According to DD-PBE0 on HSE06 geometries, a C interstitial defect in beta-silicon nitride [No. 176] (charge +3, spin 1/2, about Cs symmetry, nucleus: Si with 4 N at 1.67 to 1.89 Å and 1 C at 2.18 Å, 2.18 Å from the atom with the most spin, mean of 2 alike) has a net spin on the atom (in its Voronoi cell) of 0.007 electrons. At the r2SCAN on HSE06 geometries level, a pair made of a substitutional Ga atom and a C interstitial defect in c-silicon (charge 0, spin 1/2, about C2v symmetry, nucleus: Si with 4 Si at 2.35 to 2.36 Å, 8.95 Å from the atom with the most spin, mean of 4 alike) shows a net spin on the atom (in its Voronoi cell) of 0.003 electrons. According to r2SCAN on HSE06 geometries, a Fe-on-Ga substitution in InGaZnO4 (IGZO) [No. 10] (Ga and Zn ordered in rows, charge +1, spin 2, about Cs symmetry, nucleus: Fe with 5 O at 1.81 to 1.98 Å, part of the defect and with the most spin) has a net spin on the atom (in its Voronoi cell) of 3.383 electrons. At the DD-PBE0 on HSE06 geometries level, a pair made of an As-on-Si substitution and a native C interstitial in 4H-silicon carbide (4H polytype, charge 0, spin 1/2, on the hexagonal site of Si, about Cs symmetry, nucleus: Si with 5 C at 1.85 to 2.16 Å, 2.16 Å from the atom with the most spin, mean of 2 alike) shows a net spin on the atom (in its Voronoi cell) of 0.036 electrons. At the r2SCAN on HSE06 geometries level, a Mo-on-Hf substitution in monoclinic hafnium oxide (charge 0, spin 1, about C1 symmetry, nucleus: Hf with 7 O at 2.05 to 2.25 Å, 3.42 Å from the atom with the most spin) shows a net spin on the atom (in its Voronoi cell) of 0.004 electrons. At the DD-PBE0 on HSE06 geometries level, an O monovacancy in A-type lanthanum oxide (charge -2, spin 1, on the O site with 4 La at a mean 2.39 Å, about C3v symmetry, nucleus: La with 7 O at 2.37 to 2.77 Å, 6.02 Å from the atom with the most spin) shows a net spin on the atom (in its Voronoi cell) of -0.085 electrons. At the DD-PBE0 on HSE06 geometries level, a Cu-on-Si substitution in zinc blende Si0.5Ge0.5 (an ordered alloy, charge 0, spin 1/2, about Cs symmetry, nucleus: Ge with 1 Cu at 2.33 Å and 3 Si at 2.38 to 2.41 Å, 3.85 Å from the atom with the most spin) (remark: not the lowest state that a search found; not HSE06's ground state; probably depends on the cell's size; a mean over unlike nuclei or directions; sensitive to the k-mesh) shows a net spin on the atom (in its Voronoi cell) of 0.066 electrons. At the hybrid DFT (HSE06) level, a Si monovacancy in low quartz (silica) (charge -1, spin 1/2, about C1 symmetry, nucleus: Si with 4 O at 1.61 to 1.64 Å, 1.64 Å from the atom with the most spin) (remark: this charge is never the stable one) shows a net spin on the atom (in its Voronoi cell) of 0.000 electrons, a net s spin on the atom (in its PAW sphere) of -0.004 electrons, a net p spin on the atom (in its PAW sphere) of -0.007 electrons and a net d spin on the atom (in its PAW sphere) of 0.005 electrons.